Ti3V2CN4 in R-3m, rhombohedral (uniaxial strain ε = +1.2% along [11-20]) was studied in GGA-PBEsol, where its D(E) averaged from about 0.2 eV below to about 0.2 eV above EF equals 0.477 states/eV per atom.

Co3PtSi4 in R3, rhombohedral (applied [0001]–[1-100] shear of +1.2%) was studied in MACE-MPA-0 (machine-learned potential), where its strain-induced change in total energy equals 0.392 meV/atom and its τ_shear equals 0.896 GPa.

Co2OS in P3m1, trigonal was studied in MACE-MPA-0 (machine-learned potential) (remark: doubtful: it relaxed to a cell whose proportions differ from the given one's by over 8%), where its volume per atom equals 14.9 Å3/atom.

Within GGA-PBE, NiReS4 in P2/m is found to have a computed energy gap of 0.00 eV.

Within HSE06@PBE, BaHg2Si2Se7 in Pc, monoclinic is found to have a computed smallest valence-to-conduction band gap at the same k-point of 1.852 eV.

Sn3Ge3Si6N16 in P1 (-1.5% biaxial strain in the (010) plane) was studied in GGA-PBEsol, where its average electron effective mass equals 0.34 m0.

Within GW (G₀W₀@PBE), WMoTe4 in Cm, monoclinic (under 1 GPa pressure) is found to have a computed smallest valence-to-conduction band gap at the same k-point of 1.202 eV.

RbAgSe in F-43m, cubic was studied in r²SCAN, where its volume per atom equals 31.3 Å3/atom.

TaTi4C5 in R-3m (-1.5% uniaxial strain along [0001]) was studied in r²SCAN, where its ⟨ε⊥⟩ equals 0.312 %.

Within r²SCAN, Ca4SnPbO8 in P2/m, monoclinic ((100) biaxial strain, ε = -1%) (remark: doubtful) is found to have a hole effective mass mh* harmonically averaged over directions of 1.991 m0.

Within PET-OMat-S (machine-learned potential), Sn2GeTe3 in P-3m1, trigonal (uniaxial strain ε = +2.4% along [1-100]) is found to have a volume per atom of 31.1 Å3/atom.

Sc2BN3 in I4/mmm was studied in PET-MAD-S 1.6 (machine-learned potential), where its B0 equals 125 GPa.

Within AM05, BeCd2HgTe4 in Pm, monoclinic ((010) biaxial strain, ε = -1.5%) is found to have a hole effective mass mh* harmonically averaged over directions of 0.174 m0.

NaInO2 (sodium indate) in R-3m, rhombohedral ((0001) biaxial strain, ε = +0.8%) was studied in GLLB-SC, where its average electron effective mass equals 0.37 m0.

Within GGA-PBEsol, LaScGa2O6 in P4/mmm, tetragonal (same cell size and shape as LaYGa2O6) (remark: doubtful) is found to have a hole effective mass mh* harmonically averaged over directions of 1.598 m0.

Experiment gives YAlO3 (perovskite, Pnma) a formation enthalpy of -1813.4 kJ/mol (298 K). YAlO3 (yttrium monoaluminate) in R3m, rhombohedral was studied in PBE+D3(BJ), where its formation energy per atom equals -2.71 eV/atom.

Within GGA-PBEsol, HfTi2N3 in P-3m1, trigonal is found to have a ρλ product along [001] of 8.448 10⁻¹⁶ Ω m².

LaY3O6 in P3m1, trigonal was studied in GGA-PBEsol, where its formation energy per atom equals -3.55 eV/atom.

YTlOSe in Pmm2, orthorhombic ((010) biaxial strain, ε = +1.6%) was studied in B3LYP, where its computed energy gap equals 1.63 eV.

Within GGA-PBEsol, YSc2AlN4 in I-4m2 is found to have an average electron effective mass of 0.20 m0.

Within rSCAN, Si7C6Ge in R3m (at 2 GPa) (remark: doubtful) is found to have a D(E) averaged from about 0.4 eV below to about 0.4 eV above EF of 0.114 states/eV per atom.

Within PET-OMat-S (machine-learned potential), Cd2AsI in R3m, rhombohedral is found to have a B0 of 18 GPa.

Within GGA-PBE, HfVN2 in P4/mmm, tetragonal (remark: not the ground state) is found to have a longitudinal wave velocity of the polycrystalline aggregate of 6.628 km s⁻¹, an isotropic aggregate VS of 3.870 km s⁻¹ and a Debye temperature derived from elastic moduli of 582.4 K.

La2CrO6 in I-42m, tetragonal was studied in PBEsol+U, where its average electron effective mass equals 1.38 m0.